Formula	Space group	Case	Theory	Remark	Result
PbGeSeTe	P4/mmm	-	PET-OMat-S (machine-learned potential)	-	min. optical phonon freq. at Γ (imag. as negative) -134.5 cm-1
MgNaHBr2	P2/m	-	GGA-PBEsol	-	mean Br-site bond distance (CN = 2) 2.735 Å
CoTi	P-6m2	-	WC	-	near-Fermi-level density of states (DOS, window half-width ≈ 0.2 eV) 1.373 states/eV per atom; average v_F 2.186 10⁵ m/s
MoAsF	R3m	+0.75% uniaxial strain along [1-100]	r²SCAN	doubtful	harmonic mean of the directional hole effective masses 1.546 m₀